Simulation summary

Formula	System	Method	Remark	Ionisation energy I (mean of top and bottom faces) [eV]	Electron affinity χ (two-surface average) [eV]	Calculated bandgap (counting any surface states) [eV]
Pca2_1 HfO₂ (010) slab in vacuum (8 cation layers)	polar axis along c, 2 H₂O adsorbed on each surface per 26 Å² cell	one-shot HSE06 on r2SCAN+rVV10 orbitals and geometries	not checked against measurements; sensitive to the arrangement of H; the k-mesh can miss a band edge	8.05	1.74	6.31